Simulation summary

According to DFT (r2SCAN), CuPt-ordered In₂PAs in R3m (remark: without LO-TO splitting) has a highest-frequency Γ mode without LO–TO splitting of 305 1/cm. According to EAM (force field), TiPd₇ in I4/mmm ((100) plane strained biaxially by +2.4%) (remark: without LO-TO splitting) has a highest-frequency Γ mode without LO–TO splitting of 250 1/cm. At the DFT-PBEsol level, Sr₂CuO₂F₂ in I4/mmm (remark: without LO-TO splitting) shows a highest-frequency Γ mode without LO–TO splitting of 626 1/cm. According to PET-OMat-S (machine-learned potential), BaIn₂Ga₂ in I4/mmm (at p = 2 GPa) (remark: without LO-TO splitting) has a highest-frequency Γ mode without LO–TO splitting of 205 1/cm. According to DFT (r2SCAN), Mg₂Cd₃S₄Se in R3m (remark: without LO-TO splitting) has a highest-frequency Γ mode without LO–TO splitting of 376 1/cm. According to DFT-PBEsol, HgZn5S4Te2 in Cm (remark: without LO-TO splitting) has a highest-frequency Γ mode without LO–TO splitting of 311 1/cm. According to DFT-PBEsol, Fr₅CuO₂Te in P4/mmm ((110) plane strained biaxially by -3%) (remark: without LO-TO splitting) has a highest-frequency Γ mode without LO–TO splitting of 627 1/cm. At the DFT-PBEsol level, MnHgS₂ in Pmc2₁ (remark: not the ground state; without LO-TO splitting) shows a highest-frequency Γ mode without LO–TO splitting of 303 1/cm. At the PET-MAD-S 1.6 (machine-learned potential) level, φ-AgIn₂ (remark: without LO-TO splitting) shows a highest-frequency Γ mode without LO–TO splitting of 169 1/cm. According to PET-OMAD-S (machine-learned potential), α-calcium hydride (remark: without LO-TO splitting) has a highest-frequency Γ mode without LO–TO splitting of 1130 1/cm. According to hybrid DFT (HSE06), anti-NiAs-type rhodium monoboride (remark: without LO-TO splitting) has a highest-frequency Γ mode without LO–TO splitting of 576 1/cm. At the DFT (r2SCAN) level, NaK₃TiS₄ in P-43m (lattice fixed to that of NaAg₃TiS₄) (remark: without LO-TO splitting) shows a highest-frequency Γ mode without LO–TO splitting of 472 1/cm. At the DFT (r2SCAN) level, Ta₂NbV₃Mn₆ in Cmmm ((010) plane strained biaxially by +3%) (remark: without LO-TO splitting) shows a highest-frequency Γ mode without LO–TO splitting of 326 1/cm. At the PET-OMAD-S (machine-learned potential) level, A15 Zr₃Au (remark: without LO-TO splitting) shows a highest-frequency Γ mode without LO–TO splitting of 225 1/cm. According to DFT-PBEsol, TaCu₃ in I4/mmm (lattice fixed to that of TaNi₃) (remark: without LO-TO splitting) has a highest-frequency Γ mode without LO–TO splitting of 269 1/cm. According to PET-OMat-S (machine-learned potential), CaScB₄ in P6/mmm (remark: without LO-TO splitting) has a highest-frequency Γ mode without LO–TO splitting of 660 1/cm. When unstrained Si (diamond, Fd-3m) is measured, the highest zone-centre phonon is 519.5 cm⁻¹ (Raman). At the DFT-PBEsol level, open-framework silicon (Si24) (applied [010]–[001] shear of +1.12%) (remark: without LO-TO splitting) shows a highest-frequency Γ mode without LO–TO splitting of 528 1/cm. According to DFT (r2SCAN), Al₂B₂P₃As in P3m1 (applied [0001]–[11-20] shear of +1.5%) (remark: without LO-TO splitting) has a highest-frequency Γ mode without LO–TO splitting of 730 1/cm. At the DFT (r2SCAN) level, TaPt₂ in Immm (at p = 12 GPa) (remark: without LO-TO splitting) shows a highest-frequency Γ mode without LO–TO splitting of 186 1/cm. At the PET-OMAD-S (machine-learned potential) level, Ca₂MgNBi in P4/mmm (remark: without LO-TO splitting) shows a highest-frequency Γ mode without LO–TO splitting of 454 1/cm. At the hybrid DFT (HSE06) level, CsKSe in P4₂/mmc (lattice fixed to that of CsKS) (remark: without LO-TO splitting) shows a highest-frequency Γ mode without LO–TO splitting of 135 1/cm. According to DFT (r2SCAN), Sr₂F₂ClBr in P4mm (remark: without LO-TO splitting) has a highest-frequency Γ mode without LO–TO splitting of 307 1/cm. According to hybrid DFT (HSE06), NiAs-type scandium monotelluride (+2% [1-100] uniaxial strain) (remark: without LO-TO splitting) has a highest-frequency Γ mode without LO–TO splitting of 209 1/cm. According to PET-OMat-S (machine-learned potential), Co3Al2Ge2 in Immm (on the lattice of Co3Ga2Ge2) (remark: without LO-TO splitting) has a highest-frequency Γ mode without LO–TO splitting of 355 1/cm.